Simulation summary

Formula  System  Method  Remark  Energy of the transition state less that on the clean surface, both relative to the gas [eV]
bond-breaking step SiCH3* → CH3* + Si* on carbon-precovered molybdenum (110), 12.5 C nm⁻²  A = 1.12 nm²  r2SCAN+rVV10//rev-vdW-DF2  the same calculation in rev-vdW-DF2 missed its lab check on clean surfaces' barriers; the layer has a lower arrangement that the search missed; the barrier may be too high, as the path starts above the reactants' lowest state; the surface itself rearranges; counts from the reactant's rearranged layer; the top may be too high, as its layer is in a higher form than the reactant's; may include a further rebuilding of the surface; the barrier may be too low, as DFT didn't follow the whole path  0.18
reaction Ru(dmbd)(CO)3* → Ru(CO)3* + dmbd* on Ru(0001) precovered with 7.5 H per nm²  1.59 nm² cell, dmbd: 2,3-dimethylbutadiene  optB88-vdW//rev-vdW-DF2  the same calculation in rev-vdW-DF2 missed its lab check on clean surfaces' barriers; the clean surface's value is doubtful; DFT didn't follow the whole path  0.35
the reaction HCl* → Cl* + H* on Ir(111) precovered with 5.8 CO per nm²  1.03 nm² cell  rev-vdW-DF2  this method missed its lab check on clean surfaces' barriers; it binds differently on the clean surface  0.05
bond-breaking step HCOOH* → HCOO* + H* on carbon-precovered rhodium (111), 4.0 C nm⁻²  A = 1.01 nm²  rev-vdW-DF2  this method missed its lab check on clean surfaces' barriers; the clean surface's value is doubtful  0.22